Crystal, Space group, Theory, Average volume per atom [Å³/atom]
monoclinic Pt3BiSbSe2, "C2/m, No. 12", r2SCAN, 22